DFT results

formula & symmetry & system & method & remark & result \\
\hline
ScSnTe & P4/nmm & at 1 GPa & r²SCAN & - & lowest optical phonon at the zone centre (negative if imaginary) 41.06 cm⁻¹ \\
Mg2MnI6 & C2/m & - & r2SCAN+rVV10 & - & volume 34 Å³/atom \\
Y2CaGeO6 & R-3 & - & PBEsol+U & - & volume 13 Å³/atom \\
CrTiLi2S4 & P2/m & - & SCAN & doubtful: it includes the strain energy of another functional's geometry & formation energy -1.5 eV/atom \\
LiSeSbS & Pm & shear strain of +1.5% between the [001] and [010] directions & r²SCAN & - & energy relative to the unstrained cell 0.270 meV/atom; shear stress 0.193 GPa \\
PtSrGe3 & I4mm & uniaxially strained by +2.4% along [001] & r2SCAN+SOC & - & density of states within about 0.2 eV of the Fermi level 0.296 states/eV per atom; energy relative to the unstrained cell 3.273 meV/atom; uniaxial stress, positive in tension 2.208 GPa \\
Ru2LaBaGe2 & P4mm & - & HSE12s & - & density of states within about 0.2 eV of the Fermi level 0.566 states/eV per atom \\
NbPt & P4/nmm & on the lattice of WPt & GGA-PBEsol & - & phonon-limited resistivity at 300 K 11 μΩ cm \\
Ba2Ag8ZnHg & P-6m2 & - & mBEEF & - & formation energy -0.2 eV/atom \\
BaSI & Immm & - & PET-MAD-S 1.6 (machine-learned potential) & - & lowest optical phonon at the zone centre (negative if imaginary) 43.01 cm⁻¹; mean lattice thermal conductivity at 300 K 1.901 W/(m K); mean lattice thermal conductivity at 300 K with a single isotope of each element 1.903 W/(m K) \\
diindium pentatelluride & I4/m & - & r²SCAN & - & hole mass (harmonic mean over directions) 0.528 m_e; highest zone-centre vibration of the computed cell 191.3 cm⁻¹ \\
SnHfSc & P4/nmm & - & GGA-PBEsol & - & volume 23 Å³/atom \\
Ga5ZnSc & P4/mmm & - & r²SCAN & - & density of states within about 0.2 eV of the Fermi level 0.315 states/eV per atom \\
In5GaP5As & P3m1 & +2% biaxial strain in the (11-20) plane & TASK & - & calculated band gap 0.8 eV \\
T′-La-438 & - & - & r²SCAN & without LO-TO splitting & highest zone-center phonon frequency 504 cm-1 \\
ScSb2Se2S2Br & C2/m & uniaxially strained by -2% along [010] & DD-r2SCANH & - & calculated band gap 2.1 eV \\